We ran r²SCAN+rVV10 on an N atom (bonded to 2 C and Ta; one of 5 alike) of intact adsorbed Ta(NMe2)5 on hydroxylated monoclinic ZrO2(-111), with 4.5 bridging OH per nm² (coverage 0.75 per nm²) (remark: at best metastable, as a reacted form is lower; a bond of the surface opens) and found that its bond length N-C is 1.45 Å, its bond length N-Ta is 2.06 Å and its height above the adsorbate-free surface's top heavy atom is 3.2 Å.
We ran r²SCAN+rVV10 on an N atom (bonded to 2 C and Hf; one of 3 alike) of intact adsorbed Hf(NEt2)4 on amorphous SiO₂ bearing 4.1 fluorine atoms per square nanometer (coverage 0.69 per nm²) (remark: one small patch, and a learned potential made the glass; the surface is metastable, as it has a lower form) and found that its bond length N-C is 1.46 Å, its bond length N-Hf is 2.02 Å and its height above the adsorbate-free surface's top heavy atom is 1.4 Å.